Simulation summary

## GaAl$_{5}$O$_{9}$ (space group P$\bar{3}$)
DFT-HSE06 results
calculated E$_{gap}$: 7.10 eV